## β-N4Si3 (P63/m, no. 176), Zn_Si center, net spin 1 μB at charge -1 and 0 μB at charge -2
HISS results
remark: such values missed their lab check
vertical emission energy for radiative capture of an electron by the defect in charge state -1: 3.64 eV
vertical defect-to-conduction-band transition energy, initial charge -2: 5.56 eV
vertical emission energy for radiative hole capture at charge state -2: 1.06 eV
E_opt (vertical), hole photoionization to the valence band from charge -1: 2.99 eV

## amorphous Al2O3 with 7.2 OH/nm², reaction O-H* + InMe3 → O-InMe2* + CH4 (InMe3 = trimethylindium), 1.11 nm² cell
optB88-vdW//r²SCAN+rVV10 results
remark: r2SCAN+rVV10 missed its lab check on barriers; one patch of a glass that a learned potential made; the slab has a lower form
energy of the transition state with respect to the separated reactants: -0.88 eV

## AsGa (F-43m, no. 216), Sn_Ga at the (111) extrinsic stacking fault, charge +1
PBEsol on rescaled r²SCAN geometries (VASP) results
remark: not checked against measurements; uncertain by about 0.005 eV from the potential step across the fault
dopant segregation energy at the site closest to the fault plane, taken from the side of the polar fault with the lower dopant energy, negative values meaning segregation is favored: -0.011 eV
dopant segregation energy at the most favorable site near the fault, taken from the side of the polar fault with the lower dopant energy, negative values meaning segregation is favored: -0.029 eV

## otherwise bare amorphous HfO2 slab carrying 0.8 adsorbed HCl per nm², 1.20 nm² cell
r²SCAN+rVV10 results
remark: one patch of a glass that a learned potential made
HOMO level of the slab's upper half relative to vacuum: -7.13 eV
lowest empty level of the top half of the slab, measured from vacuum: -2.76 eV

## Hf0.5Zr0.5O2 (polar orthorhombic, No. 29) doped with Ta on 6.25% of cation sites and N on 3.12% of anion sites, stress-free, one quasi-random Hf15Zr15Ta2O62N2 cell
HSE06 on r²SCAN+rVV10 geometries results
remark: not checked against measurements
computed electronic band gap (counting any defect levels): 5.0 eV

## non-crystalline InGaZnO4 formed by cooling at 3 kelvin per picosecond, Ga atom (bonded to 4 O at 1.81 to 1.92 Å), defect-free, quenched sample 3
LAK on r²SCAN geometries results
remark: such values missed their lab check; a learned potential made the glass
⁷¹Ga quadrupole coupling C_Q (eQV_zz/h): 16.5 MHz

## gas-phase dissociative ionization e⁻ + SnMe2(OH)2 → SnMe(OH)2 + CH3⁺ + 2 e⁻
PBE0-D3(BJ)//ωB97X-D3(BJ) results
remark: not checked against measurements
thermochemical threshold at 0 K: 12.78 eV

## lone Mo atom on free-standing graphene with a V3 trivacancy
rev-vdW-DF2 on r²SCAN+rVV10 geometries results
remark: not checked against measurements; may not be converged; leaving the opening costs more
cross-layer diffusion barrier starting at the landing site: 0.38 eV

## amorphous indium gallium zinc oxide with an atomic ratio of In:Ga:Zn = 2:1:2, In atom (bonded to 6 O; 3.86 Å from the defect) at interstitial H (charge +1; as a hydroxyl; nearest metals Zn at 2.5 Å, Zn at 2.5 Å, Zn at 2.5 Å, In at 2.6 Å and In at 2.7 Å)
LAK on r²SCAN geometries results
remark: such values missed their lab check, which had only other elements; a learned potential made the glass; the structure isn't a minimum in HSE06
quadrupole coupling constant C_Q of ¹¹⁵In: 345 MHz

## La_Hf–V_O complex at the 180° (010) domain wall in orthorhombic Pca2_1 HfO2, with the tetragonal pattern kept and the polar layers in register, charge +1, defect at (0, 0, 0) and (-0.25, -0.25, -0.25) of the non-polar parent's cell, 3-fold O site, one defect per 53 Å² of wall
r²SCAN+rVV10 results
remark: not checked against measurements; the defect's form is only metastable; uncorrected for its images' field, which can attract the wall; the defect changes its form as the wall passes
absolute energy difference between the two domains: 0.336 eV

## zinc-blende AsIn (F-43m, no. 216), Zn_In center
HSE06 results
remark: this method missed its lab check
upper limit of the stable charge-state range: 0.00 e
lowest stable charge state: -1 e

## silylated SiO2 (α-cristobalite, (101) face) with 2.4 –OSi(CH₃)₃ and 2.4 residual OH per nm², Al atom (bonded to 3 Cl, and to O of the surface) of intact adsorbed AlCl3, coverage 0.61 per nm²
r²SCAN ΔSCF on r²SCAN+rVV10 geometries results
remark: not checked against measurements; one of several forms of this termination
E_B(Al 2p3/2) − E_B(Al 2p3/2 of Al bonded to 3 Cl in gas-phase AlCl3): -2.31 eV
ΔBE_initial(Al 2p3/2) vs. Al bonded to 3 Cl in AlCl3(g): -1.37 eV
screening contribution to the Al 2p3/2 binding energy shift with respect to Al bound to 3 Cl atoms in gaseous AlCl3: -0.94 eV

## amorphous indium gallium zinc oxide with an atomic ratio of In:Ga:Zn = 1:2:1, Zn atom (neighbours O at 1.91, 1.92, 2.04 and 2.39 Å; nearest metal Zn at 2.97 Å; 2.15 Å from the defect) at an O vacancy (charge +2; the missing O was bonded to 1 In, 1 Ga and 1 Zn; nearest metals Zn at 2.1 Å, Ga at 2.7 Å, In at 2.9 Å, Zn at 3.4 Å and Ga at 3.5 Å)
r2SCAN results
remark: not checked against measurements; a learned potential made the glass; includes a lasting rearrangement of the glass; without the cell's charged background, about 0.2 eV higher per unit of positive charge; with the core hole its sign may differ
initial-state contribution to the Zn 1s binding energy shift from the average over Zn atoms in the defect-free film: 0.63 eV
Zn 1s BE shift (initial state only, same atom, defective minus pristine): 0.86 eV

## 4H-CSi, V_C-Cl_C complex, 4H polytype, charge +2, spin 1/2, on the quasi-cubic site of C and the quasi-cubic site of C, about C1 symmetry, nucleus: Cl with 3 Si at 2.23 to 2.29 Å, part of the defect, 3.59 Å from the atom with the most spin
r²SCAN on HSE06 geometries results
quadrupolar coupling constant C_Q of chlorine-35: 21.1 MHz
N↑ − N↓ in the atom's Voronoi cell: -0.004 electrons

## isolated neutral Li–Xe atom pair, lowest electronic state found, spin-unrestricted
scalar-relativistic r²SCAN results
mean-square total spin ⟨S²⟩ at a distance of 0.8 Å: 0.76
mean-square total spin ⟨S²⟩ at a distance of 0.9 Å: 0.75
mean-square total spin ⟨S²⟩ at a distance of 1 Å: 0.75
mean-square total spin ⟨S²⟩ at a distance of 1.1 Å: 0.75
mean-square total spin ⟨S²⟩ at a distance of 1.2 Å: 0.75
mean-square total spin ⟨S²⟩ at a distance of 1.3 Å: 0.75

## (In, Ta)-codoped t-ZrO2 (P42/nmc) with dopants on 6.25% and 6.25% of cation sites, respectively, stress-free, one quasi-random Zr28In2Ta2O64 cell
HSE06 on r²SCAN+rVV10 geometries results
remark: the same calculation in r2SCAN+rVV10 missed its lab check
relative energy (polar Pca2_1 phase = 0): 34.7 meV per formula unit

## gas-phase reaction FeCp2 + NH3 → FeCp(NH2) + CpH
ωB97M-V//PBE0-D3(BJ) results
remark: not checked against measurements; unsure, as CCSD(T) disagrees; spin-contaminated; the products need a change of spin; the barrier from the reactants' complex may be much higher
enthalpy of activation at 298 K (one step, relative to separated reactants): 232.9 kJ/mol
one-step Gibbs activation energy at 298 K and 1 bar with respect to the free reactants: 267 kJ/mol
one-step Gibbs activation energy at 500 K and 1 bar with respect to the free reactants: 291 kJ/mol
one-step Gibbs activation energy at 700 K and 1 bar with respect to the free reactants: 315 kJ/mol

## gas-phase dissociation n-C3F7OCF=CF2⁺ → CF2CFOCF2CF2 + CF3⁺, parent molecule: perfluoro(propyl vinyl ether)
ωB97M-V//ωB97X-D3(BJ) results
remark: not checked against measurements
dissociation energy D_0: 3.53 eV

## layered hexagonal (held flat) GaN with Sc on 25% of the cation sites, with the dopants confined to every second basal plane, stress-free, Ga36Sc12N48 cell
PBEsol results
a-axis length: 3.428 Å
c lattice parameter: 4.539 Å

## amorphous In-Ga-Zn oxide (In:Ga:Zn = 10:1:1), In atom (bonded to 5 O and 1 H; to 5 O without the defect; 2.17 Å from the defect) at an O vacancy holding one H (charge +1; as H on metal; the missing O was bonded to 4 In; nearest metals In at 2.2 Å, In at 2.2 Å, In at 2.3 Å, In at 2.3 Å and In at 3.4 Å)
LAK on r²SCAN geometries results
remark: such values missed their lab check, which had only other elements; a learned potential made the glass
quadrupole coupling constant C_Q of ¹¹⁵In: 234 MHz

## bare Ru(0001), reaction [C5H9O2]* + HfCp(NMe2)3 → NMe2* + [C5H9O2]Hf(C5H5)(NMe2)2* (HfCp(NMe2)3 = (cyclopentadienyl)tris(dimethylamido)hafnium) at a full inhibitor layer of pivalic acid (bound by tBuCOOH → C5H9O2* + ½ H2; 3.8 per nm²), less one molecule per cell,, 1.57 nm² cell, gas at 10 Pa
transition-state theory on optB88-vdW//r²SCAN+rVV10 results
remark: not checked against measurements; from a constrained structure, not a true saddle; with estimated vibrations
base-10 logarithm of the unimolecular rate constant from the adsorbed state in s⁻¹ at 250 °C: -17.3

## gas-phase dissociative electron attachment e⁻ + W(tBu)F5 → WF5⁻ + tBu
r²SCAN-D4//ωB97X-D3(BJ) results
remark: not checked against measurements
thermochemical threshold at 0 K: -0.29 eV

## amorphous In-Zn-O with In:Zn = 1:2, O atom (bonded to 1 In and 3 Zn; 3.59 Å from the defect) at an O vacancy holding two H (charge +2; as one H on metal and a hydroxyl; the missing O was bonded to 2 In and 2 Zn; nearest metals Zn at 2.0 Å, In at 2.1 Å, In at 2.6 Å, Zn at 3.0 Å and Zn at 3.0 Å)
LAK on r²SCAN geometries results
remark: such values missed their lab check; a learned potential made the glass
electric quadrupole coupling constant C_Q of the O-17 nucleus: 1.93 MHz

## Al-doped antipolar orthorhombic Pbca HfO2 with 12.5% Al on the cation sites and 3.12% charge-compensating O vacancies on the O sites, stress-free, one quasi-random Hf28Al4O62 cell
LDA results
remark: not checked against measurements; a more distorted form of the stress-free polar phase is lower
relative energy (polar Pca2_1 phase = 0): -8.9 meV per formula unit